Simulation summary

* Cd5 H6 O8 (R-3m): r2SCAN+rVV10 volumetric mass density 5.31 g cm⁻³, formation energy ΔEcp relative to the most competing phases 90 meV/atom, cohesive energy per atom 3.41 eV per atom
* B2 C1 Ir2 Y1 (I4/mmm): DFT (r2SCAN) volumetric mass density 11.22 g cm⁻³, formation energy ΔEcp relative to the most competing phases 61 meV/atom, cohesive energy per atom 7.03 eV per atom, density of states at the Fermi level 0.31 per eV per atom
* Cl12 Fe12 Hg1 O13 (Pm): r2SCAN+U volumetric mass density 2.84 g cm⁻³, formation energy ΔEcp relative to the most competing phases 27 meV/atom
* Hf1 Lu2 O5 (Imm2): DFT (r2SCAN) volumetric mass density 9.65 g cm⁻³, formation energy ΔEcp relative to the most competing phases 76 meV/atom, cohesive energy per atom 7.43 eV per atom
* Nd1 O2 Rb1 (R-3m): DFT (r2SCAN) volumetric mass density 5.75 g cm⁻³, formation energy ΔEcp relative to the most competing phases -109 meV/atom
* Ga1 H1 Si1 Sr1 (P3m1): DFT (r2SCAN) volumetric mass density 4.13 g cm⁻³, formation energy ΔEcp relative to the most competing phases -18 meV/atom, cohesive energy per atom 3.42 eV per atom
* NbGeSb (P4/nmm), no spin: r2SCAN+rVV10 volumetric mass density 8.39 g cm⁻³, cohesive energy per atom 4.95 eV per atom, density of states at the Fermi level 0.222 per eV per atom
* Cu1 Fe2 S6 (P2_12_12): r2SCAN+rVV10 volumetric mass density 4.73 g cm⁻³, cohesive energy per atom 4.02 eV per atom, density of states at the Fermi level 0.182 per eV per atom
* B2 Pr1 Ru3 (P6/mmm): DFT (r2SCAN) volumetric mass density 9.55 g cm⁻³, formation energy ΔEcp relative to the most competing phases 49 meV/atom, density of states at the Fermi level 0.63 per eV per atom
* Pd2GaAl (R-3): DFT (r2SCAN) volumetric mass density 8.88 g cm⁻³, formation energy ΔEcp relative to the most competing phases 17 meV/atom, cohesive energy per atom 4.43 eV per atom, density of states at the Fermi level 0.20 per eV per atom
* Cd2 F6 K1 Na1 (Pmc2_1): DFT (r2SCAN) volumetric mass density 4.42 g cm⁻³, formation energy ΔEcp relative to the most competing phases 26 meV/atom, cohesive energy per atom 3.60 eV per atom
* MgIr3B4 (P63/m): DFT (r2SCAN) volumetric mass density 12.64 g cm⁻³, cohesive energy per atom 6.32 eV per atom, density of states at the Fermi level 0.271 per eV per atom